stibivanite (VSb₂O₅) (space group C2/c), at 600 K by r²SCAN+U => median group velocity of heat-carrying phonons along the direction of highest thermal conductivity 1.9 km/s, median lifetime of phonons carrying heat along the best-conducting direction 2.1 ps
CaFe2O4-type BaDy₂S₄, at 300 K by r²SCAN+rVV10 => median group velocity of heat-carrying phonons along the direction of highest thermal conductivity 1.8 km/s, median lifetime of phonons carrying heat along the best-conducting direction 12 ps
BaSr₂CaSb₂O (space group I4mm), at 300 K by r²SCAN+rVV10 => median group speed of heat-carrying modes in the direction of poorest heat conduction 1.7 km/s, median lifetime of the phonons responsible for heat conduction along the hardest heat-flow direction 26 ps
BaZnTe2O7 (space group Ama2), at 600 K by r2SCAN => median group speed of heat-carrying modes in the direction of poorest heat conduction 2.0 km/s, median lifetime of the phonons responsible for heat conduction along the hardest heat-flow direction 7.9 ps
SrCaGaGeN (space group P2₁/m), at 300 K by r2SCAN => median group velocity of heat-carrying phonons along the direction of highest thermal conductivity 1.8 km/s, median lifetime of phonons carrying heat along the best-conducting direction 9.7 ps
RbEu(SO4)2 (space group C2/c), at 600 K by r2SCAN => median group speed of heat-carrying modes in the direction of poorest heat conduction 1.2 km/s, median lifetime of the phonons responsible for heat conduction along the hardest heat-flow direction 3.5 ps
LaAuOS (space group Cmme), at 600 K by r2SCAN => median group speed of heat-carrying modes in the direction of poorest heat conduction 1.7 km/s, median lifetime of the phonons responsible for heat conduction along the hardest heat-flow direction 26 ps
FeVSe2 (space group P-4m2), at 300 K by r²SCAN+rVV10 => median group velocity of heat-carrying phonons along the direction of highest thermal conductivity 1.9 km/s, median lifetime of phonons carrying heat along the best-conducting direction 18 ps
K2YbMgBi2 (space group P-4m2), at 300 K by r²SCAN+rVV10 => median group velocity of heat-carrying phonons along the direction of highest thermal conductivity 1.2 km/s, median lifetime of phonons carrying heat along the best-conducting direction 21 ps
SbSiSe₃ (space group R-3), at 300 K by r²SCAN+rVV10 => median group velocity of heat-carrying phonons along the direction of highest thermal conductivity 1.6 km/s, median lifetime of phonons carrying heat along the best-conducting direction 12 ps
BaCo₄Sb₂O₁₂ (space group I4/m), at 600 K by r²SCAN+U => median group speed of heat-carrying modes in the direction of poorest heat conduction 2.4 km/s, median lifetime of the phonons responsible for heat conduction along the hardest heat-flow direction 9.3 ps
cesium lutetium tungsten oxide (CsLuW₂O₈) (space group P2/c), at 600 K by r2SCAN => median group speed of heat-carrying modes in the direction of poorest heat conduction 0.92 km/s, median lifetime of the phonons responsible for heat conduction along the hardest heat-flow direction 3.8 ps
La₂Te₄SeS (space group Amm2), at 600 K by r²SCAN+rVV10 => median group velocity of heat-carrying phonons along the direction of highest thermal conductivity 1.6 km/s, median lifetime of phonons carrying heat along the best-conducting direction 2.6 ps
manganese phosphorus trisulfide (space group P-31m), at 300 K by r²SCAN+rVV10 => median group speed of heat-carrying modes in the direction of poorest heat conduction 2.0 km/s, median lifetime of the phonons responsible for heat conduction along the hardest heat-flow direction 32 ps
chromium titanium sulfide (CrTi₂S₆) (space group C2/m), at 300 K by r²SCAN+rVV10 => median group velocity of heat-carrying phonons along the direction of highest thermal conductivity 2.7 km/s, median lifetime of phonons carrying heat along the best-conducting direction 9.8 ps
FeSbO4 (space group Cmmm), at 300 K by r²SCAN+U => median group speed of heat-carrying modes in the direction of poorest heat conduction 2.7 km/s, median lifetime of the phonons responsible for heat conduction along the hardest heat-flow direction 14 ps